Simulation summary

Q: What does DLPNO-CCSD(T)/CBS//B3LYP-D4 plus ωB97M-V/SMD solvation give for Si–Si oxidation by HO$_{2}$⁻(aq) in silicon modeled as the SiF$_{3}$-SiH$_{3}$ cluster (multistep oxidation in 1 M etchant with 3 extra explicit solvent waters) (remark: this method missed its lab check)?
A: The Gibbs energy barrier at 25 °C (largest rise from the reactants or any minimum reached first) is 77.2 kJ/mol and the log10 of the Eyring rate per bond in s⁻¹ (25 °C, 1 mol/L of etchant) is -0.7.

Q: What does B2GP-PLYP-D3(BJ)//ωB97X-D3(BJ) give for the gas-phase dissociative ionization e⁻ + W(OMe)3 → W(OMe)2 + OCH3⁺ (rearranged) + 2 e⁻ (remark: not checked against measurements; a ground state's spin is unsure)?
A: The thermochemical threshold energy at 0 K is 10.85 eV.